rev-vdW-DF2 run on O in place of one Ti atom in the top plane of the Si/Ti-terminated C54-TiSi2(131) surface, indexed with a < b < c, O off-site after relaxation (remark: metastable, as the impurity lies lower away from the site) finished: z(O) − z(top atoms of clean surface) = -0.43 Å, O off-centering distance = 1.39 Å, d_min(O–Si) = 1.73 Å, Bader charge on O = -1.58 e, maximum relaxation distance of any host atom = 0.21 Å